Within DD-r²SCAN, S on O's site next to Ti on Hf's site in monoclinic HfO2 [P21/c] (in its lowest form at each charge) (remark: the supercell may bias an open shell's anisotropy; not checked against measurements) is found to have a lowest principal value of the elastic dipole tensor for q = -2, EF = E_VBM (positive = expansive) of -1.2 eV, a second-largest principal value of the elastic dipole tensor Pij at q = -2 with the Fermi level at the valence band edge (positive sign for expansion) of 12.3 eV and a highest principal component of the elastic dipole tensor, P_max (charge state -2, Fermi level at the valence band maximum, positive for expansion of the host) of 22.4 eV.

decomposition of adsorbed CH₃OH to adsorbed CH₃ and adsorbed OH on Ir(111) with 7.8 preadsorbed Cl atoms per nm² (supercell area of 1.03 nm²) was studied in optB88-vdW//rev-vdW-DF2 (remark: the same calculation in rev-vdW-DF2 missed its lab check on clean surfaces' barriers; the search may have missed a lower arrangement of the layer; a lower path, on which other bonds change too, may exist), where its TS energy vs. gas-phase reactant equals 1.96 eV and its transition-state destabilisation relative to the clean surface, both energies referenced to the gas (positive = less stable) equals 0.55 eV.

An In atom (bonded to 5 O; 3.03 Å from the defect) at an O vacancy (charge +2; the missing O was bonded to 3 In; nearest metals In at 2.5 Å, In at 2.6 Å, In at 3.0 Å, Zn at 3.2 Å and Zn at 3.4 Å) in amorphous mixed oxide of indium, gallium and zinc in the atomic proportions 3:1:2 was studied in DFT (r2SCAN) (remark: such values missed their lab check, which had only other elements; a learned potential made the glass), where its C_Q (e²qQ/h) of ¹¹⁵In equals 441 MHz and its quadrupole asymmetry parameter η equals 0.26.

Within DD-PBE0 on HSE06 geometries, Al on Ga's site next to Cd on Ga's site in wurtzite GaN [P63mc] (charge 0, spin 1/2, about Cs symmetry, nucleus: Al with 4 N at 1.85 to 1.91 Å, part of the defect, 3.38 Å from the atom with the most spin) is found to have a quadrupole coupling constant CQ(²⁷Al) of -2.93 MHz and an atomic spin population (Voronoi partitioning) of -0.001 electrons.

Mo on In's site in InAl3As4 [P-43m] (an ordered alloy) was studied in DD-RSH-CAM (remark: less sure for a partly filled d or f shell), where its ε(+1/0) − Ev equals 1.04 eV and its Ec − ε(+1/0) equals 1.22 eV.

Within PBEsol (partly with r²SCAN force constants) + T-matrix and Boltzmann transport, Se on O's site in β-Ga2O3 [C2/m] (threefold (two octahedral Ga neighbors) O site, charge +2, Se relaxed off the site, no free-carrier scattering, 1e20 defects/cm³, averaged over directions) (remark: the same calculation in r2SCAN missed its lab check on dopants that give free carriers) is found to have a lattice thermal conductivity at 300 K with defect scattering from the mass difference only of 15.8 W m⁻¹ K⁻¹.

Sb on Ru's site in Ru [P63/mmc] was studied in DFT (r2SCAN) (remark: not checked against measurements), where its heat of solution of Sb from bulk antimony equals 0.75 eV.

Rh₂Si [#62] (structure type Co₂Si, b < a < c, shear plane (010), shear direction [001], all other σij = 0) was studied in DFT (PBEsol) (remark: not checked against measurements; the functionals may not fail in the same way), where its engineering shear strain γ at the ideal shear strength equals 15.3 %.

Within DFT (r2SCAN), F-43m CdTe containing 9.0×10²⁰ cm⁻³ of I_Te defects (6.25% of Te sites) (periodic dopants (q = 0), undoped r2SCAN+rVV10 cell) (remark: not checked against measurements; rough, as the carriers share unlike valleys) is found to have an average linear lattice strain if the cell were allowed to relax of 0.621 %, a (Δa/a)/N_dopant of 6.87 Å³ and a theoretical band gap change due to dopant-induced lattice strain alone of -0.060 eV.

An interstitial sulfur atom at a ⟨100⟩-type edge dislocation in W [#229] (b = ⟨100⟩, ξ ∥ ⟨011⟩, (011) glide plane, defect repeated periodically every 8.9 Å along the line) was studied in DFT (PBEsol), where its distance between S and its closest neighboring atom at the core equals 2.45 Å, its Löwdin atomic charge of S at the dislocation core equals 0.02 e, its core-centre distance of the minimum-energy site equals 1.1 Å and its excess Voronoi volume of the lowest-energy site, evaluated in the undecorated dislocation core equals 10.9 %.

The (O_{C} + Hᵢ) complex in 4H-SiC [#186] (C_h site, net magnetic moment 0 μB when the charge is +3 and 1 μB when it is +2) was studied in DD-r²SCAN (remark: one charge is never the lowest (negative U); the pair isn't bound at some charges; one vibration describes it poorly; such barriers missed their lab check, and real ones can be far lower), where its hole capture barrier Eb (classical, CCD, initial charge state q = +2) equals 0.31 eV and its Marcus activation energy for hole capture by the defect in charge state +2 equals 0.10 eV.

Within harmonic transition-state theory on optB88-vdW//rev-vdW-DF2, the reaction Al(CH3)2Cl* → Al(CH3)Cl* + CH3* on Al-terminated Al3Ta(110) precovered with 17.9 Ta per nm² (1.4 nm² cell) (remark: the same calculation in rev-vdW-DF2 missed its lab check on clean surfaces' barriers; a bond is so stretched that an adsorbate may be little more than its pieces; an adsorbed state may be short-lived; it may split as it lands; no saddle, as the path falls straight to the products; may be too fast, as any rise to the separated fragments isn't counted; further bonds break past the saddle) is found to have a log10 of the rate constant of the forward reaction in s⁻¹ at 200 °C of 12.2, a log10 of the rate constant of the forward reaction in s⁻¹ at 300 °C of 12.3 and a log10 of the rate constant of the forward reaction in s⁻¹ at 400 °C of 12.3.

Vanadium at an interstitial site in Ge (at the measured lattice, charge +1, spin 2, about Td symmetry, nucleus: Ge with 4 Ge at 2.45 Å, 6.33 Å from the atom with the most spin, mean of 24 alike) was studied in hybrid DFT (HSE06) (remark: a mean over unlike nuclei or directions; the isotropic part lacks core polarization), where its ⁷³Ge principal hyperfine coupling constant of smallest magnitude equals -0.39 MHz, its germanium-73 hyperfine tensor eigenvalue with the middle absolute value equals -0.40 MHz and its largest-magnitude principal value of the ⁷³Ge hyperfine tensor equals -0.50 MHz.

nitrogen substituting for oxygen in amorphous gallium zinc oxide with Ga:Zn = 1:2 (at the oxygen site bound to gallium at 1.86 and 1.88 Å and to zinc at 1.96 Å before defect formation) was studied in HSE06 (relaxed in HSE06) (remark: a learned potential made the glass; not checked against measurements, and a related check on crystals missed; one site in one model), where its ΔE_rxn of O vacancy filling (½N₂ reference, charge 0 → -1, EF = EC, negative when favored) equals -0.89 eV and its ΔE_rxn of O vacancy filling (½N₂ reference, charge +2 → -1, EF = EC, negative when favored) equals -1.98 eV.

Within r²SCAN molecular dynamics, the recoil ejection of F from the surface of Si(110):H (1 H per top Si) after H → F exchange at 2.4 sites/nm² (PKA: outermost F with 1 F–Si bond to the surface, direction: outward normal, cell: 1.25 nm², temperature: 0 K) (remark: this method missed its lab check on differences between elements' cohesive energies; from the kinematics of one elastic head-on hit from behind, so not a sputtering threshold) is found to have an incident He ion energy Ei at which T_max reaches the recoil threshold of 12.1 eV, an incident Ne ion energy Ei at which T_max reaches the recoil threshold of 6.94 eV, an incident Ar ion energy Ei at which T_max reaches the recoil threshold of 7.94 eV, an incident Kr ion energy Ei at which T_max reaches the recoil threshold of 11.5 eV, an incident Xe ion energy Ei at which T_max reaches the recoil threshold of 15.7 eV and a minimum electron kinetic energy needed to reach the recoil threshold of 56.9 keV.

Within LDA on r²SCAN+rVV10 geometries, a shorted capacitor of tetragonal (P4mm) BaTiO3 (001) between Al(001) electrodes (17 cation planes thick, ending in BaO, fcc Al strained to fit the film, started as one domain, polarity named as it started) (remark: the same calculation in HSE06 missed its lab check; the film split into two opposed domains, so its polarization and field are only means; an electrode reconstructed; sensitive to spin; carriers spilled into the film in r2SCAN+rVV10, so barriers and fields reflect a pinned band edge, not the interface; rough, as the potential in the film isn't linear) is found to have an electron Schottky barrier height with polarization pointing away from the interface of -0.41 eV, an electron barrier height for polarization directed toward the interface of -0.43 eV, a depth of the valence-band maximum below the electrode Fermi level (P away from the interface) of 2.14 eV and a p-type Schottky barrier with polarisation pointing towards the interface of 2.15 eV.

Within r²SCAN with a full core hole, an O atom (neighbours In at 2.04 Å (which has 5 O), In at 2.08 Å (5 O), In at 2.20 Å (6 O)) in amorphous indium zinc oxide with an atomic In:Zn ratio of 5:1 (defect-free, melt-quenched sample 5, broadened by 1 eV, energy scale aligned to the experimental peak of ZnO) (remark: such values missed their lab check; a learned potential made the glass) is found to have an E_onset (O K-edge, σ = 0.25 Mb) of 531.03 eV, a centre of gravity of the oxygen K-edge X-ray absorption spectrum over 528–548 eV of 538.38 eV, an O K-edge XAS peak position (1st of 5 peaks) of 533.1 eV, an energy of the 2nd of 5 peaks in the O K-edge XANES of 537.1 eV, an O K-edge absorption peak energy (3rd of 5 peaks) of 539.2 eV and an O K-edge XAS peak position (4th of 5 peaks) of 543.8 eV.

The reaction H2O(g) → OH* + H* (dissociative adsorption; OH goes to the Ga atom and H to the P atom) at the two atoms of one dimer (bare Ga and bare P) on clean GaP(001)-2×4 with mixed dimers (2.36 nm² cell) was studied in r²SCAN+rVV10 (remark: charges from the smooth valence density), where its Σq_Bader over the gas-derived atoms at the TS equals -0.36 e and its total Bader charge of the atoms that came from the gas, with the products adsorbed equals -1.06 e.

Al(acac) adsorbed on Rh(100) (acac: acetylacetonate) was studied in optB88-vdW//rev-vdW-DF2 (remark: the same calculation in rev-vdW-DF2 missed its lab check), where its formation energy (reference phases: Al(s), CH₄(g), H₂O(g), H₂(g)) equals 1.22 eV.

A C atom (bonded to 2 C and F; one of 2 alike) of intact adsorbed hexafluorobutadiene on bare anatase TiO2(101) (coverage 0.86 per nm²) was studied in PBEsol ΔSCF on r²SCAN+rVV10 geometries (remark: its lab check passed, but had no case like this; at best metastable, as a reacted form is lower), where its EB(C 1s) (adsorbate-free surface E_vac = 0, calibrated to one experimental line) equals 293.38 eV.

Within PBEsol on HSE06 geometries, the (Hf_{Si} + N_{O}) complex in α-quartz SiO₂ [#154] (charge +1, spin 1, about C1 symmetry, nucleus: N with 1 Si at 1.81 Å and 1 Hf at 2.33 Å, part of the defect and with the most spin) is found to have an isotropic part of the nitrogen-14 hyperfine tensor of 17.8 MHz, an axial part b of the ¹⁴N hyperfine interaction (A∥ = a_iso + 2b) of -20.6 MHz, a CQ(¹⁴N) of -4.31 MHz and an atomic spin population (Voronoi partitioning) of 1.744 electrons.

Si dangling bond back-bonded to one Ge, one O and one Si near the interface of HfO₂/SiO₂ on Si₀.₅Ge₀.₅(001) pseudomorphically strained to Si (0.4 Å into the Si0.5Ge0.5 from interface 4, the lower (001) face of Si0.5Ge0.5 against SiO2, total charge +1, reaction: Si-H → bare Si + H in a nearby bond) was studied in r²SCAN + harmonic transition-state theory (remark: one path at one site in one model; only H's modes are counted; no tunnelling; the same calculation in HSE06 missed its lab check), where its reverse H/D kinetic isotope effect at 125 °C equals 1.6 and its reverse H/D kinetic isotope effect at 400 °C equals 1.5.

Within DFT (r2SCAN), the Cl-decorated •Si≡Si_3 center in the near-interface region of a HfSiO₄/Si(001) stack (at a depth of 0.6 Å in Si, measured from interface 2 between its lower (001) face and HfSiO₄) (remark: one site in one model; shallow levels aren't counted; a lower structure may be missing) is found to have a stable charge q for EV ≤ EF ≤ EC of Si of 0.00 e.

Within ωB97M-V/SMD//B3LYP-D4 with 12 explicit outer waters and a learned potential's vibrations, the aqueous conversion of [Ru(CH2N5)(CH3N5)(OH)2(H2O)2] (octahedral, doublet, ligand bound by 2 ring N, protonated at ring N) to [Ru(CH2N5)2(OH)(H2O)3] (octahedral, doublet, ligand bound by 2 ring N) (balanced by liquid water; ligand, in any protonation state: 5-aminotetrazolate) (remark: not checked against measurements; unsure by about 10 kJ/mol) is found to have a standard Gibbs energy difference (products − reactants) at 25 °C of 17.0 kJ/mol.

The (Al_{Zr} + Ge_{Zr}) complex in monoclinic ZrO₂ (charge -1, atom: Ge with 5 O at 1.83 to 1.95 Å, part of the defect) was studied in HSE06 ΔSCF on r²SCAN geometries (remark: such values missed their lab check), where its Ge 2p binding energy minus that of germanium substituting for zirconium in charge state 0 equals -0.10 eV.

The mean spectrum of 8 random O atoms in amorphous In-Ga-Zn oxide (In:Ga:Zn = 1:3:6) (defect-free, quenched sample 5, 1 eV broadening, energy scale calibrated to ZnO's measured peak) was studied in r²SCAN with a full core hole (remark: such values missed their lab check; a learned potential made the glass), where its E_onset (O K-edge, σ = 0.25 Mb) equals 532.13 eV, its centre of gravity of the oxygen K-edge X-ray absorption spectrum over 528–548 eV equals 538.57 eV and its O K-edge XAS peak position (only peak) equals 534.6 eV.

The (Ti_{In} + Oᵢ) complex in bixbyite In₂O₃ (charge -1, C1 symmetry, local vibrational mode: the 4th highest of 4, mostly of atoms other than the defect's O) was studied in DFT (r2SCAN) (remark: its lab check passed, but had no case like this; may lie within the host's longitudinal optical band), where its harmonic ¹⁶O → ¹⁸O isotope shift for the defect O atom equals -4.2 cm⁻¹ and its isotopic shift in harmonic frequency on substituting ¹⁸O for ¹⁶O at a site 2.48 Å from the defect's O equals -12.2 cm⁻¹.

CH2CCH2 adsorbed on Si-terminated NiSi2(111) precovered with 15.6 Ni per nm² (1.15 nm² cell) was studied in rev-vdW-DF2 (remark: this method missed its lab check on clean surfaces), where its adsorption energy, with more negative values meaning stronger binding equals -1.49 eV and its E_ads − E_ads(clean surface), positive if weaker equals 0.55 eV.

The etch step (*N)2(*NH)Ge(NH2) + HCl(g) → (*N)2(*NH)GeCl + NH3(g) (HCl replacing NH2; Ge in place of the reacting Si atom) on NH₂/NH-terminated β-Si₃N₄(0001) (6.0 NH₂/nm², 6.0 NH/nm²) (cell area 1.50 nm²) was studied in transition-state theory on HSE06-D3(BJ)//r²SCAN+rVV10 with a CCSD(T) cluster correction (remark: r2SCAN+rVV10 missed its lab check on barriers; a higher saddle may lie on the way; the saddle covers only a later part of the step), where its log10 of the reaction rate per free site in s⁻¹ from the gas phase at 1 Torr and 250 °C equals -4.0 and its log10 of the reaction rate per free site in s⁻¹ from the gas phase at 1 Torr and 600 °C equals -1.3.

A free-standing (101) slab, 1.88 nm thick, of Os₂Al₃ [#139] ([010] transport at 300 K, 31-atomic-layer slab with two Al-terminated surfaces, each cleaved 0.59 Å above the underlying Al layer) was studied in RPBE on rescaled r²SCAN geometries (remark: not checked against measurements; functionals differ widely on its moments), where its Sharvin conductance per width GSh/W at a Fermi-level offset of -0.2 eV equals 14.3 G₀/nm, its Sharvin conductance per width GSh/W at a Fermi-level offset of -0.1 eV equals 13.1 G₀/nm, its Sharvin conductance per width GSh/W at a Fermi-level offset of +0.1 eV equals 10.8 G₀/nm and its Sharvin conductance per width GSh/W at a Fermi-level offset of +0.2 eV equals 9.85 G₀/nm.

NbN [#225] (compressive loading in the [111] direction, uniaxial stress state) was studied in DFT (r2SCAN) (remark: in r2SCAN the structure is unstable, or nearly so, even before it's strained), where its transverse strain along [11̄0] at 20% compressive strain equals 9.5 %.

Within CCSD(T)//ωB97X-D3(BJ), the gas-phase dissociative ionization e⁻ + MgCp2 → MgCp⁺ + Cp + 2 e⁻ (remark: not checked against measurements) is found to have a reaction threshold energy from thermochemistry at 0 K of 10.10 eV.